Calculated properties

PBEsol run on Ag4SiGeS6 in P21 finished: electron effective mass = 0.21 m_e
r²SCAN+D3(BJ) run on HfS₂Se₂Zr in C2/m, #12, isolated sheet, 3-layer slab finished: electron effective mass = 0.47 m_e